Computed values

Calculations on Rh on Ti's site in rutile TiO2 in P42/mnm (net spin 2 μB at charge +1 and 1 μB at charge 0, in a metastable form at charge +1 and 0) with DD-r2SCAN (remark: depends on the cell's size; such values missed their lab check) yield a vertical photoluminescence energy for electron capture at charge +1 of 1.87 eV and a vertical photoionisation energy for electron release from charge state 0 of 3.22 eV.